DFT results

Formula	System	Functional	Remark	Result
the reaction SiH2N(CH3)2* → SiHN(CH3)2* + H* on Si-terminated tetragonal MoSi2(112)	-	harmonic transition-state theory on RPBE//rev-vdW-DF2	the surface itself rearranges	log10 of the site-normalized backward rate constant in s⁻¹ at unit coverages, 300 °C 6.2
surface reaction Ir(C2H5)(CO)3(ads) + H(ads) → Ir(CO)3(ads) + C2H6(ads) on Ir(111)	-	harmonic transition-state theory on RPBE//rev-vdW-DF2	the barrier may be far too high, as the path may not begin at the reactant's lowest pose; only an estimate, as no saddle converged	log10 of the site-normalized backward rate constant in s⁻¹ at unit coverages, 300 °C -1.4
the reaction Zn(C2H5)2* + MoO2F2* → Zn(C2H5)2F* + MoO2F* on Mo(110)	-	harmonic transition-state theory on rev-vdW-DF2	this method missed its lab check on barriers; a bond is so stretched that an adsorbate may be little more than its pieces; a lower path, on which other bonds change too, may exist; only an estimate, as no saddle converged	log10 of the site-normalized backward rate constant in s⁻¹ at unit coverages, 300 °C 6.5
CH2C* dissociation to CH2* + C* over the Si-terminated C54-TiSi2(111) slab	-	harmonic transition-state theory on optB88-vdW//rev-vdW-DF2	the same calculation in rev-vdW-DF2 missed its lab check on barriers; the surface itself rearranges	log10 of the site-normalized backward rate constant in s⁻¹ at unit coverages, 300 °C 2.6
reaction Al(dmap)I2* → Al(dmap)I* + I* on Al/Ni-terminated NiAl(110)	dmap: 1-dimethylamino-2-propoxide	harmonic transition-state theory on r2SCAN+rVV10//rev-vdW-DF2	the same calculation in rev-vdW-DF2 missed its lab check on barriers; the barrier may be far too high, as the path may not begin at the reactant's lowest pose; the path may not begin at the reactant's pose; no saddle was found on the path	log10 of the site-normalized backward rate constant in s⁻¹ at unit coverages, 300 °C -0.7; reactive sticking coefficient at 300 °C (log10) 0.0
reaction Sc(CH3CH(CH2)CH3)Cp2* + H* → ScCp2* + CH3CH(CH3)CH3* on Al/Sc-terminated Al3Sc(111)	-	harmonic transition-state theory on RPBE//rev-vdW-DF2	-	log10 of the site-normalized backward rate constant in s⁻¹ at unit coverages, 300 °C -4.7
the reaction CH2C(CH)CH2* → CH2C(C)CH2* + H* on Ru(10-15)	-	harmonic transition-state theory on rev-vdW-DF2	this method missed its lab check on barriers	log10 of the site-normalized backward rate constant in s⁻¹ at unit coverages, 300 °C 5.9
surface dissociation step CoI2* + * → CoI* + I* on Al/Co-terminated CoAl(110)	-	harmonic transition-state theory on RPBE//rev-vdW-DF2	the program warned about an electronic state	log10 of the site-normalized backward rate constant in s⁻¹ at unit coverages, 300 °C 8.0
SiH3SiHSiH3* → SiH3SiH* + SiH3* on Co/Si-terminated CoSi2(110)	-	harmonic transition-state theory on RPBE//rev-vdW-DF2	the barrier may be far too high, as the path may not begin at the reactant's lowest pose; no saddle, as the path falls straight to the products	log10 of the site-normalized backward rate constant in s⁻¹ at unit coverages, 300 °C 4.5
dissociation of adsorbed Ru(PF3)3 into adsorbed Ru(PF3)2 and PF3 on the Al-terminated RuAl(100) surface	-	harmonic transition-state theory on r2SCAN+rVV10//rev-vdW-DF2	the same calculation in rev-vdW-DF2 missed its lab check on barriers; an adsorbate has partly split; the barrier may be too low, as DFT didn't follow the whole path	log10 of the site-normalized backward rate constant in s⁻¹ at unit coverages, 300 °C 2.5
the reaction Rh(cyclo[CH2CHCHCHCHCH])(MeCp)* → Rh(MeCp)* + cyclo[CH2CHCHCHCHCH]* on Rh(211)	-	harmonic transition-state theory on rev-vdW-DF2	this method missed its lab check on barriers	log10 of the site-normalized backward rate constant in s⁻¹ at unit coverages, 300 °C 6.2
surface step NH* + O* → OH* + N* over Si-terminated WSi2(112) (tetragonal phase)	-	harmonic transition-state theory on r2SCAN+rVV10//rev-vdW-DF2	the same calculation in rev-vdW-DF2 missed its lab check on barriers	log10 of the site-normalized backward rate constant in s⁻¹ at unit coverages, 300 °C 6.5
reaction Ti(N(CH3)2)2Cl* + AlH(CH3)2Cl* → TiH(N(CH3)2)2Cl* + Al(CH3)2Cl* on Al-terminated Al3Ti(110)	-	harmonic transition-state theory on r2SCAN+rVV10//rev-vdW-DF2	the same calculation in rev-vdW-DF2 missed its lab check on barriers; an adsorbate has partly split; only an estimate, as no saddle converged	log10 of the site-normalized backward rate constant in s⁻¹ at unit coverages, 300 °C 8.9
decomposition of adsorbed SiCl3N(C(CH3)(NCH3))(CH3) to adsorbed SiCl2N(C(CH3)(NCH3))(CH3) and adsorbed Cl over the Ru/Si-terminated (110) surface of RuSi in the CsCl structure	-	harmonic transition-state theory on optB88-vdW//rev-vdW-DF2	the same calculation in rev-vdW-DF2 missed its lab check on barriers	log10 of the site-normalized backward rate constant in s⁻¹ at unit coverages, 300 °C -6.0; reactive sticking coefficient at 300 °C (log10) -7.1
elementary step CH3F* + * → CH3* + F* on Mo3Si(110) with Si termination	-	harmonic transition-state theory on RPBE//rev-vdW-DF2	a structure isn't fully relaxed	log10 of the site-normalized backward rate constant in s⁻¹ at unit coverages, 300 °C -10.6; reactive sticking coefficient at 300 °C (log10) -10.1
dissociation of SiCl3OCH(CH2N(CH3)2)(CH3)* into dmap* and SiCl3* on Ni/Si-terminated NiSi(111)	dmap: 1-dimethylamino-2-propoxide	harmonic transition-state theory on RPBE//rev-vdW-DF2	it probably has a faster way to split; only an estimate, as no saddle converged	log10 of the site-normalized backward rate constant in s⁻¹ at unit coverages, 300 °C -10.2; reactive sticking coefficient at 300 °C (log10) -24.2
Ir(CH2CHCH2)2* → Ir(CH2CHCH2)* + CH2CHCH2* on Al/Ir-terminated IrAl(110)	-	harmonic transition-state theory on optB88-vdW//rev-vdW-DF2	the same calculation in rev-vdW-DF2 missed its lab check on barriers; no saddle, and the path may rise further	log10 of the site-normalized backward rate constant in s⁻¹ at unit coverages, 300 °C 6.0
elementary step SiClI3* + * → SiClI2* + I* on TaSi2(10-12) with Si termination	-	harmonic transition-state theory on r2SCAN+rVV10//rev-vdW-DF2	the same calculation in rev-vdW-DF2 missed its lab check on barriers; the surface itself rearranges	log10 of the site-normalized backward rate constant in s⁻¹ at unit coverages, 300 °C -3.9
reaction cyclo[C(CH2CH3)(Si)CHCHCHCH]* → (EtCp)* + Si* on Ni-terminated δ-Ni2Si(100) (axes b < a < c)	-	harmonic transition-state theory on optB88-vdW//rev-vdW-DF2	the same calculation in rev-vdW-DF2 missed its lab check on barriers; the surface itself rearranges	log10 of the site-normalized backward rate constant in s⁻¹ at unit coverages, 300 °C 6.6
the reaction Ti(NH3)Br3* → TiBr3* + NH3* on N/Ti-terminated TiN(100)	-	harmonic transition-state theory on r2SCAN+rVV10//rev-vdW-DF2	the same calculation in rev-vdW-DF2 missed its lab check on barriers; a lower minimum than the products' lies just after the saddle	log10 of the site-normalized backward rate constant in s⁻¹ at unit coverages, 300 °C 7.4
the reaction Mo(NH)(PF3)* → Mo(NH)* + PF3* on Mo/N-terminated β-Mo2N(001)	-	harmonic transition-state theory on r2SCAN+rVV10//rev-vdW-DF2	the same calculation in rev-vdW-DF2 missed its lab check on barriers; the program warned about an electronic state; an earlier saddle may be higher; no saddle was found on the path; further bonds break past the saddle	log10 of the site-normalized backward rate constant in s⁻¹ at unit coverages, 300 °C 11.9
BO* + * → B* + O* on Si-terminated NbSi2(10-12), with * a surface site	-	harmonic transition-state theory on optB88-vdW//rev-vdW-DF2	the same calculation in rev-vdW-DF2 missed its lab check on barriers; the surface itself rearranges	log10 of the site-normalized backward rate constant in s⁻¹ at unit coverages, 300 °C 0.7
reaction Al(CH3CH(CH2)CH3)(Cp)* → Al(Cp)* + CH3CH(CH2)CH3* on Al-terminated θ-CuAl2(001)	-	harmonic transition-state theory on rev-vdW-DF2	this method missed its lab check on barriers; the path may not begin at the reactant's pose	log10 of the site-normalized backward rate constant in s⁻¹ at unit coverages, 300 °C 8.7
the reaction Al(CH3)2Cl* → Al(CH3)Cl* + CH3* on Co(0001)	-	harmonic transition-state theory on r2SCAN+rVV10//rev-vdW-DF2	the same calculation in rev-vdW-DF2 missed its lab check on barriers; it probably has a faster way to split; only an estimate, as no saddle converged; a reactant or product has no intact minimum	log10 of the site-normalized backward rate constant in s⁻¹ at unit coverages, 300 °C -2.1